DFT results

| Formula | Space group | Case | Theory | Remark | Result |
|---|---|---|---|---|---|
| Hf5TiN6 | P-6m2 | vanadium incorporated on the Ti sublattice, 1 in every 4 substituted | r²SCAN | - | density of states within about 0.4 eV of the Fermi level 0.262 states/eV per atom |
| La6AlCrO2 | Fm-3m | - | GGA-PBEsol | doubtful: two programs disagree under PBEsol | density of states within about 0.4 eV of the Fermi level 0.907 states/eV per atom; Young's modulus (Hill average) 85.25 GPa; largest spin moment on one atom 3.655 μB; energy of mixing from La3AlO and La3CrO in the Pm-3m structure 14.85 meV/atom; Poisson's ratio (Hill average) 0.294; longitudinal speed of sound in a polycrystal 4.206 km/s |
| Nb3Cu | Pm-3n | - | rVV10 | - | density of states within about 0.4 eV of the Fermi level 1.199 states/eV per atom |
| HfTi4N5 | I4/mmm | Zr_Hf, 1 in every 5 substituted | r²SCAN+SOC | - | density of states within about 0.4 eV of the Fermi level 0.412 states/eV per atom |
| Ta3Ge2 | P4/mbm | - | GGA-PBEsol | - | density of states within about 0.4 eV of the Fermi level 0.505 states/eV per atom |
| V6SnGe | Pm-3 | Zn substituting for Ge, 1 in 4 | AM05 | - | density of states within about 0.4 eV of the Fermi level 1.360 states/eV per atom |
| Si3CGe2 | P3m1 | - | rSCAN | - | density of states within about 0.4 eV of the Fermi level 0.123 states/eV per atom |
| Sr2PtCu3Ge4 | C222 | Bi_Ge (site 3 of 3), 1 in every 12 substituted | HSEsol | - | density of states within about 0.4 eV of the Fermi level 0.334 states/eV per atom |